Calculated properties

| formula | symmetry | system | experiment | method | result |
|---|---|---|---|---|---|
| zinc-blende aluminum arsenide | - | under 2 GPa | AlAs (zincblende, F-43m) at ambient pressure: band gap 2.15 eV (298 K) | PBE+D4 | theoretical band-gap energy 1.43 eV |
| ScInO3 | P63/mmc, hexagonal | - | - | DFT (PBE) | lowest zone-center optical phonon frequency (negative if imaginary) 68.82 cm^-1; relative permittivity ε_r (electronic contribution, averaged over directions) 4.676; isotropically averaged refractive index n(λ → ∞) 2.163; birefringence n_∥ − n_⊥ relative to the optic axis -0.017 |
| TaNbV2N4 | Pmm2, orthorhombic | under biaxial strain of +2% in the (001) plane | - | PW91 | electronic DOS in a window of about ±0.2 eV centered on the Fermi energy 0.106 states/eV per atom |
| CuBiTe2 | P3m1, trigonal | - | - | DFT (PBEsol) | mean atomic volume 31.6 Å³/atom |
| TiSiC2 | P3m1, trigonal | - | - | SevenNet-0 (machine-learned potential) | mean atomic volume 11.7 Å³/atom |
| Ca7FePt2O12 | R32, rhombohedral | - | - | PBE+U | ΔH_f -2.57 eV per atom |
| GST124 | I-4m2, tetragonal | - | GeSb2Te4 (stable, layered, R-3m): density 6.467 g/cm³ (calculated from lattice parameters) | DFT (PBEsol) | cell length a 6.017 Å; c-axis length 11.87 Å; calculated density 6.385 g/cm^3; ⟨d_NN⟩ 2.968 Å |
| Hf2SnSiO8 | Cmm2, orthorhombic | under biaxial strain of +1.5% in the (010) plane | - | DFT (PBE) | hole effective mass (harmonic mean over directions) 2.026 m_0; mean biaxial stress (tension positive) 7.166 GPa |